Computed values

PBEsol on HSE06 geometries run on 4H-SiC (space group P63mc), Sc on Si's site next to Sc on Si's site, 4H polytype, charge -1, spin 1/2, on the quasi-cubic site of Si and the quasi-cubic site of Si, about C1 symmetry, nucleus: Sc with 4 C at 2.09 to 2.13 Å, part of the defect, 2.12 Å from the atom with the most spin (remark: transition-metal guests' couplings missed their lab check) finished: ⁴⁵Sc isotropic hfc constant = -2.83 MHz, anisotropic hyperfine constant b of ⁴⁵Sc (A∥ = a + 2b) = 6.02 MHz
r2SCAN on HSE06 geometries run on ordered Hf0.5Zr0.5O2 (space group Pc), C_O-Sc_Hf complex, polar orthorhombic phase, Hf and Zr in alternate (001) planes, charge +2, spin 1/2, on the O site with 1 Hf and 2 Zr at a mean 2.11 Å, about C1 symmetry, nucleus: Sc with 6 O at 2.04 to 2.17 Å and 1 C at 2.26 Å, part of the defect, 2.26 Å from the atom with the most spin (remark: transition-metal guests' couplings missed their lab check) finished: ⁴⁵Sc isotropic hfc constant = 19.1 MHz, anisotropic hyperfine constant b of ⁴⁵Sc (A∥ = a + 2b) = 13.3 MHz
HSE06 run on gallium(III) nitride, B_Ga-Sc_Ga complex, charge +1, spin 1/2, about Cs symmetry, nucleus: Sc with 4 N at 2.05 to 2.16 Å, part of the defect, 3.17 Å from the atom with the most spin (remark: transition-metal guests' couplings missed their lab check) finished: ⁴⁵Sc isotropic hfc constant = -0.86 MHz, anisotropic hyperfine constant b of ⁴⁵Sc (A∥ = a + 2b) = 0.41 MHz